Calculated properties

* Sr-Ni compound SrNi2 (C2/m, No. 12): r2SCAN meta-GGA plasma frequency 2.68 eV, rms Fermi velocity 2.75 ×10⁵ m/s, resistivity times mean free path 21.0 ×10⁻¹⁶ Ω m², lowest plasma frequency 1.59 eV, highest plasma frequency 3.21 eV, resistivity times mean free path along best axis 13.9 ×10⁻¹⁶ Ω m²
* iron ruthenium iridium germanide (FeRuIrGe) (F-43m, No. 216): r2SCAN meta-GGA plasma frequency 4.14 eV, rms Fermi velocity 4.06 ×10⁵ m/s, resistivity times mean free path 16.9 ×10⁻¹⁶ Ω m², spin polarisation of current 70 %
* Li-Mg-Pt-Sn compound LiMgPtSn (F-43m, No. 216): r2SCAN meta-GGA plasma frequency 6.69 eV, rms Fermi velocity 10.5 ×10⁵ m/s, resistivity times mean free path 11.8 ×10⁻¹⁶ Ω m²
* Mg-Ni-Rh compound Mg6NiRh5 (Immm, No. 71): r2SCAN meta-GGA plasma frequency 5.92 eV, rms Fermi velocity 6.70 ×10⁵ m/s, resistivity times mean free path 9.83 ×10⁻¹⁶ Ω m², lowest plasma frequency 5.60 eV, highest plasma frequency 6.18 eV, resistivity times mean free path along best axis 8.98 ×10⁻¹⁶ Ω m²
* yttrium silver silicide (Y3Ag4Si4) (Immm, No. 71): r2SCAN meta-GGA plasma frequency 3.37 eV, rms Fermi velocity 4.73 ×10⁵ m/s, resistivity times mean free path 22.4 ×10⁻¹⁶ Ω m², lowest plasma frequency 2.32 eV, highest plasma frequency 3.91 eV, resistivity times mean free path along best axis 16.5 ×10⁻¹⁶ Ω m²
* barium zinc germanide (BaZnGe) (P63/mmc, No. 194): r2SCAN meta-GGA plasma frequency 1.54 eV, rms Fermi velocity 3.56 ×10⁵ m/s, resistivity times mean free path 84.0 ×10⁻¹⁶ Ω m², lowest plasma frequency 0.92 eV, highest plasma frequency 1.77 eV, resistivity times mean free path along best axis 68.8 ×10⁻¹⁶ Ω m²
* Ir3InB2 (Pmma): r2SCAN meta-GGA plasma frequency 4.17 eV, rms Fermi velocity 5.46 ×10⁵ m/s, resistivity times mean free path 16.5 ×10⁻¹⁶ Ω m², lowest plasma frequency 2.63 eV, highest plasma frequency 5.24 eV, resistivity times mean free path along best axis 10.6 ×10⁻¹⁶ Ω m²
* W-Pt-Ga compound WPt6Ga (P4/mmm, No. 123): r2SCAN meta-GGA plasma frequency 2.95 eV, rms Fermi velocity 2.95 ×10⁵ m/s, resistivity times mean free path 18.6 ×10⁻¹⁶ Ω m², lowest plasma frequency 1.77 eV, highest plasma frequency 3.39 eV, resistivity times mean free path along best axis 14.2 ×10⁻¹⁶ Ω m²